At the DFT-r2SCAN level, polar orthorhombic (Pca21) ZrO2 with 12.5% Ce on the cation sites, the dopants filling adjacent cation planes in turn, normal to the a axis (mechanically free, Zr28Ce4O64 cell, monodomain, long axis as 1, polarization as 3, sign of P taken from the fluorite reference) (remark: not checked against measurements) shows an elastic tensor component C44 of 81 GPa, an elastic tensor component C55 of 75 GPa and an elastic tensor component C66 of 108 GPa.
According to r2SCAN+rVV10, one He atom in GeSe (amorphous) (most stable site in a single supercell, center 2.96 Å from the nearest unperturbed host atom, shortest guest–host distance d(He–Se) = 3.08 Å, static) (remark: a learned potential made the glass) has a largest harmonic wavenumber of the guest species with the host immobilized of 210 cm-1, a harmonic vibrational frequency of the guest's 2nd highest mode with the glass atoms frozen of 170 cm-1 and a rigid-host harmonic frequency ω of guest mode 3 (in descending order of frequency) of 120 cm-1.
At the r2SCAN+rVV10 level, the reaction N-H* + TiBr4 → N-TiBr3* + HBr (first ligand exchange) on TiN(111), with a full layer of NH in the places of the next N (0.93 nm² cell) shows a bond distance of the new Ti-N bond in the product state of 2.11 angstrom.
According to DFT-r2SCAN, an extra N atom in amorphous Ti35Si22N43 (in one cell, at the highest saddle of the easiest endless path, with nearby atoms Si 1.71, Ti 1.92, Ti 2.15 Å away) (remark: a learned potential made the glass) has a magnitude of the imaginary mode of N in a rigid host, lowest of three modes of 278 cm-1, a vibrational wavenumber of N in the frozen host (intermediate of three modes) of 389 cm-1 and a ν_max of the three N modes (host fixed) of 848 cm-1.
At the PBE0-D3(BJ)/SMD//B3LYP-D4 level, the aqueous cleavage of the Si-H bond of Si(SiH3)(OH)2-H (a cluster model of silicon) by HF with H3O⁺ (3 further explicit waters, etchant at 1 mol/L, its parts already together, associative path) (remark: this method missed its lab check) shows a relative Gibbs energy of the pre-reactive complex (25 °C, separated reactants as zero) of 16.3 kJ/mol, a G_rel of the 1st TS (Si–F formation with 3-fold H transfer, 25 °C, separated reactants as reference) of 51.7 kJ/mol, a Gibbs energy of the addition intermediate at 25 °C measured from the isolated reactants of 12.1 kJ/mol, a ΔG(separated reactants → TS2) at 25 °C (2 H transfers with Si–H bond breaking) of 62.2 kJ/mol and a Gibbs free energy change from the separated reactants to the product complex at 25 °C of -79.9 kJ/mol.
At the RPBE//rev-vdW-DF2 level, the reaction MoO2(acac)2* → MoO2(acac)* + acac* on Mo(110) precovered with 9.1 CO per nm² (1.75 nm² cell, acac: acetylacetonate) (remark: DFT didn't follow the whole path) shows a transition-state energy relative to the gas-phase reactant of 2.11 eV and a ΔETS relative to the clean surface (gas-phase reference for both) of 4.63 eV.
According to harmonic transition-state theory on optB88-vdW//rev-vdW-DF2, the reaction Zn(C2H5)2* → Zn(C2H5)* + C2H5* on Co(0001) (remark: the same calculation in rev-vdW-DF2 missed its lab check on barriers; it probably has a faster way to split; no saddle, as the path falls straight to the products; a reactant or product has no intact minimum) has a log10 of the backward rate constant in site⁻¹ s⁻¹ at 300 °C and unit coverages of 2.6.
At the ωB97M-V//r2SCAN+rVV10 level, CO2 adsorbed on bare wurtzite-phase ZnO(10-10) (associative (non-dissociative) adsorption at 0.75 nm⁻²) shows an adsorption energy, negative when adsorption is favourable of -1.38 eV.
At the r2SCAN+rVV10 level, polar orthorhombic (Pca21) Hf0.5Zr0.5O2 with Ce on 12.5% of the cation sites (in-plane cell vectors of the polar phase's (111) plane scaled by +2% biaxial strain, own orientation of lowest energy, one special quasi-random Hf14Zr14Ce4O64 cell) shows a volume per cation of 35.31 Å^3 and an average in-plane normal stress, (σ1 + σ2)/2, tension positive of 6.5 GPa.
According to DD-r2SCAN, Au on Ti's site in tetragonal SrTiO3 (space group I4/mcm) (net spin 0 μB at charge +1 and 1 μB at charge 0) (remark: one charge is never the lowest (negative U); depends on the cell's size; may include a distortion of the host itself; such values missed their lab check) has a lattice relaxation energy in charge state +1, starting from the relaxed structure of charge state 0 of 1.35 eV, a Huang–Rhys factor on the q = +1 potential energy surface, starting from the q = 0 structure of 34, a 1D effective phonon energy ħΩ, charge +1, +1/0 CCD of 33 meV, a lattice relaxation energy in charge state 0, starting from the relaxed structure of charge state +1 of 1.38 eV, a Huang–Rhys factor on the q = 0 potential energy surface, starting from the q = +1 structure of 35 and a 1D effective phonon energy ħΩ, charge 0, +1/0 CCD of 33 meV.
At the r2SCAN+rVV10 on rev-vdW-DF2 geometries level, an ordered monolayer of the thiol C6HF5S (R-SH → RS* + ½ H2, R = pentafluorophenyl) on pristine (100) facet of Cu (molecules packed at 3.16 per nm², 2 to a cell) (remark: not checked against measurements; without the metal adatoms that real thiolates bind) shows an energy of reaction per attached molecule starting from the unfunctionalised substrate and the gas (negative if downhill) of -2.09 eV.
At the DFT-PBEsol level, the band of the Hf-O stretch of O bonded to Hf and Zn (mixed with the motion of the slab's own bonds; one mode per cell) at the reacting site after the step Zn-O-H* + Hf(NMe2)4 → Zn-O-Hf(NMe2)3* + HNMe2 (earlier: ZnMe2 binds at O-H and loses Me as CH4, then H2O replaces the grafted group's Me with OH, releasing CH4) on alpha-cristobalite SiO2 (101) surface carrying 4.9 × 10¹⁴ single silanols/cm² (cell covering 1.6 square nanometres) (remark: the product may have lower forms) shows an avg. bond length (stretching bonds) of 1.904 angstrom.
According to PBE0-D3(BJ)/SMD//B3LYP-D4, aqueous OH⁻ attack on the Si-H bond of the silicon native oxide model cluster Si(OSiH3)2(SiH3)-H in the presence of N(CH3)4⁺ (microsolvated by 3 additional H2O, c(preassociated etchant) = 1 mol/L, associative path) (remark: this method missed its lab check) has a relative Gibbs energy of the pre-reactive complex (25 °C, separated reactants as zero) of 26.8 kJ/mol, a Gibbs energy of activation for TS1 measured from the separated reactants (Si-O formation and H transfer, 25 °C) of 35.0 kJ/mol, a ΔG for forming the first intermediate, an adduct, from the separate reactants at 25 °C of -6.8 kJ/mol, a G_rel(TS2) at 25 °C (Si–H bond rupture, isolated reactants = 0) of 13.5 kJ/mol, a Gibbs free energy of the second intermediate (bond cleaved, new group on the central atom) relative to the separated reactants at 25 °C of 0.5 kJ/mol and a Gibbs free energy change from the separated reactants to the product complex at 25 °C of -103.2 kJ/mol.
At the r2SCAN+rVV10 level, one S atom on freestanding graphene bearing a divacancy whose 4 pore-rim carbon atoms have been exchanged for N (in its as-landed position) (remark: the spin state depends on the k-mesh) shows a total magnetic moment of 0.83 μB.
At the DFT-r2SCAN level, a vacancy of C next to interstitial H in C (space group Fd-3m) (net spin 0 μB at charge +1 and 1 μB at charge 0) (remark: may be a broken-symmetry spin state; such energies were too low in their lab check) shows a photon energy of vertical emission on electron capture at charge +1, if radiative of 4.02 eV, a vertical photoionization energy for electron emission from charge state 0 of 4.26 eV, a vertical emission energy for radiative hole capture at charge state 0 of 0.10 eV and an E_opt (vertical), hole photoionization to the valence band from charge +1 of 0.34 eV.
According to LAK on r2SCAN geometries, a Zn atom (bonded to 4 O at 1.92 to 2.06 Å) in amorphous In-Ga-Zn-O (In:Ga:Zn = 1:3:2) (pristine structure from quench run 8) (remark: such values missed their lab check; a learned potential made the glass) has a C_Q (e²qQ/h) of ⁶⁷Zn of -18.4 MHz.
According to ωB97M-V//ωB97X-D3(BJ), the gas-phase ion-pair formation e⁻ + NiH(iPr-amd) → Ni(iPr-amd)⁺ + H⁻ + e⁻ (iPr-amd: N,N'-diisopropylacetamidinato) (remark: not checked against measurements) has a reaction threshold energy from thermochemistry at 0 K of 8.14 eV.
At the harmonic transition-state theory on r2SCAN+rVV10//rev-vdW-DF2 level, the reaction Co(Me-amd)2* → Co(Me-amd)* + Me-amd* on Co/Si-terminated CoSi(100) precovered with 2.6 N(CH3)2 per nm² (1.56 nm² cell, Me-amd: N,N'-dimethylacetamidinate) (remark: the same calculation in rev-vdW-DF2 missed its lab check on clean surfaces' barriers; the energy of spin polarization is rev-vdW-DF2's; a lower path may have been missed; DFT didn't follow the whole path; the slab's lower magnetic state isn't used; may be too fast, as any rise to the separated fragments isn't counted; may be bound too weakly, as this method favours another spin) shows a log10 k_fwd (s⁻¹) at 200 °C of 13.0, a log10 k_fwd (s⁻¹) at 300 °C of 13.1 and a log10 k_fwd (s⁻¹) at 400 °C of 13.1.
According to binary-encounter-Bethe (BEB) theory on Hartree-Fock orbitals with an ωB97M-V threshold, gaseous Sn(vinyl)4 (name: tetravinyltin) (remark: this method missed its lab check) has a peak value of the total electron ionisation cross-section Q_ion of 23.6 Å².
According to DFT-HSE06, a Se atom occupying a P lattice site in GaP (lowest-energy configuration for each charge state) (remark: not checked against measurements) has a one third of the trace of the isotropic elastic dipole tensor, Tr(P)/3, in the +1 charge state with the Fermi energy at the valence-band edge (positive if the defect expands the lattice) of 4.2 eV.
According to optB88-vdW//rev-vdW-DF2, AlH3(N(CH3)3) adsorbed on Al-terminated γ-TiAl(110) precovered with 6.6 I per nm² (1.37 nm² of surface per periodic cell) (remark: the same calculation in rev-vdW-DF2 missed its lab check on clean surfaces; the layer rearranges into a higher form than its reference, and a lower one may exist; it may split as it lands; may include a further rebuilding of the surface; it binds differently on the clean surface) has a ΔΔE_ads vs. clean surface (positive = weaker binding) of 1.01 eV.
At the PBE0-D3(BJ)//ωB97X-D3(BJ) level, the reactant complex of the gas-phase protolysis Sn(CH3O)(CH3)3 + CH3OH → Sn(CH3O)2(CH3)2 + CH4 (singlet) (remark: not checked against measurements) shows a H − H(separated reactants) at 298 K of -33.7 kJ/mol.
According to harmonic transition-state theory on rev-vdW-DF2, *HCOOH → *HCOO + *H on CH2CHCH2*-precovered Ir(111), 2.9 CH2CHCH2* nm⁻² (1.03 nm² of surface per periodic cell) (remark: this method missed its lab check on clean surfaces' barriers; any barrier to entering the layer is left out) has a log₁₀ of the reaction probability per gas-surface collision at 300 °C, without blocking by the layer of 0.0.
According to DFT-r2SCAN, an extra Ar atom in amorphous Ti35Al15N50 (mean over cells) (remark: not checked against measurements; a site's energy may be too low, if the glass itself settled; a cell of the glass isn't fully settled; a most stable site has a host atom moved to another place, and a lower one may have been missed; the glass itself settled at a site, which makes this unsure; a learned potential made the glass) has a zero-point correction to the solution energy at the most stable site (from Ar gas) of 0.04 eV.
According to CCSD(T)//ωB97X-D3(BJ), the removal of CO from gaseous Mn(NH2)(CO)3 to leave Mn(NH2)(CO)2 (remark: not checked against measurements; some of this molecule's thresholds have a large triples correction; a ground state's spin is unsure) has a D_0 of 1.57 eV.
At the LAK on r2SCAN geometries level, a Ga atom (neighbours O at 1.79, 1.84, 1.86 and 1.90 Å; nearest metal Ga at 3.00 Å; 4.54 Å from the defect) at an O vacancy holding one H (charge 0; as H on metal; the missing O was bonded to 2 Ga and 1 Zn; nearest metals Ga at 1.6 Å, Ga at 1.9 Å, Zn at 2.3 Å, Ga at 3.0 Å and Ga at 3.3 Å) in a-Ga-Zn-O (cation ratio Ga:Zn = 5:1) (remark: not checked against measurements; a learned potential made the glass; the isotropic part lacks core polarization; this form is never the stable one in HSE06) shows an isotropic component of the ⁶⁹Ga hyperfine coupling tensor of 72.8 MHz, a smallest-magnitude ⁶⁹Ga A-tensor principal value of 69.8 MHz, a ⁶⁹Ga hyperfine principal value (intermediate in magnitude) of 70.0 MHz and a gallium-69 principal hyperfine parameter A of largest magnitude of 78.6 MHz.
At the RPBE on r2SCAN geometries level, Hf diffusing by the vacancy mechanism in TiC (space group #225) (on the Ti sublattice, in a pair with one Ti vacancy) (remark: the same calculation in r2SCAN missed its lab check; a lower path may be missing) shows an extrinsic diffusion activation energy (fixed vacancy concentration) of 5.70 eV.
At the LAK with a full core hole on r2SCAN geometries level, an O atom (neighbours Ga at 1.88 Å (which has 5 O), Ga at 1.91 Å (5 O), Ga at 1.95 Å (5 O)) in a-In-Ga-O (cation ratio In:Ga = 1:5) (quenched, defect-free, sample ID 8, 1 eV broadening applied, energy calibrant: measured ZnO peak) (remark: such values missed their lab check; a learned potential made the glass) shows an oxygen K-edge XAS onset (0.25 Mb cross-section threshold) of 532.35 eV, an O K-edge XAS centroid (528–548 eV) of 539.19 eV, an O K-edge XANES peak energy (peak 1 of 3) of 534.5 eV, an energy of the 2nd of 3 maxima in the oxygen K-edge X-ray absorption spectrum of 539.0 eV and an E_peak (O K-edge absorption, peak 3 of 3) of 542.9 eV.
According to HSE06 on r2SCAN+rVV10 geometries, chlorine-doped γ-InSe, R3m, with Cl substituting for 3.12% of the Se atoms (5.3×10²⁰ /cm³) (bulk layered crystal, ordered array of neutral dopants, site bonded to 3 In in the upper half of its layer (along z), undoped r2SCAN+rVV10 lattice, no SOC) (remark: not checked against measurements) has an Ω_cell × rms electron–dopant matrix element Mkk′ for k and k′ 0.94 Å⁻¹ apart at 0.76 eV from the band edge of 110 eV Å³.
According to LAK on r2SCAN geometries, an In atom (bonded to 6 O at 2.07 to 2.49 Å) in a-In-Ga-O (cation ratio In:Ga = 3:1) (pristine structure from quench run 8) (remark: such values missed their lab check, which had only other elements; a learned potential made the glass; the sign means little, as η is near 1) has a C_Q(¹¹⁵In) of -224 MHz.
According to RPBE//rev-vdW-DF2, HCOOH adsorbed on the Ru(0001) surface precovered with 5.9 × 10^14 CH3/cm² (1.02 nm² of surface per periodic cell) (remark: the same calculation in rev-vdW-DF2 missed its lab check on clean surfaces) has a surface binding energy of the adsorbate, Eb (negative if bound) of 0.03 eV and a ΔΔE_ads vs. clean surface (positive = weaker binding) of 0.21 eV.
At the LAK on r2SCAN geometries level, an O atom (bonded to 4 In; 3.00 Å from the defect) at interstitial H (charge -1; as a hydroxyl; nearest metals Zn at 2.5 Å, Zn at 2.7 Å, In at 2.8 Å, In at 2.8 Å and In at 2.9 Å) in a-In-Zn-O (cation ratio In:Zn = 5:1) (remark: such values missed their lab check; a learned potential made the glass; it may ionize in a larger cell; metals trap two of the electrons, and in HSE06 such forms are almost never as stable as charge +1; the sign means little, as η is near 1) shows a C_Q (e²qQ/h) of ¹⁷O of 1.91 MHz.